Calculated properties

[ωB97X-D3(BJ)] transition state of the gas-phase ligand exchange Ni(Me-amd)2 + BH3 → NiH(Me-amd) + BH2N(C(CH3)(NCH3))(CH3), singlet path, step 2 of 2; Me-amd: N,N'-dimethylacetamidinate (remark: spin-contaminated): interatomic distance R(Ni-N) for the bond cleaved during the reaction = 1.92 Å, Mayer bond order of the reaction's scissile Ni–N bond = 0.50, interatomic distance R(B-H) for the bond cleaved during the reaction = 2.30 Å, Mayer bond order of the reaction's scissile B–H bond = 0.13, Ni–H distance (bond formed in the reaction) = 1.48 Å, nickel-hydrogen bond order from Mayer analysis for the bond that the reaction forms = 0.86